First-principles data

We ran HSE on InLaPt2Al2 (space group No. 164) and found that its electronic density of states near the Fermi level (within about 0.2 eV) is 0.441 states/eV per atom, its arithmetic mean of the Voigt and Reuss shear moduli is 40.83 GPa, its Young's modulus (Voigt–Reuss–Hill average) is 108.8 GPa, its elastic modulus C11 is 200.6 GPa, its elastic modulus C12 is 103.1 GPa and its elastic modulus C13 is 70.57 GPa.

When NbTiGe (space group I4/mmm) is calculated with r²SCAN, the product of resistivity and electron mean free path along the c direction is 33.28 10⁻¹⁶ Ω m².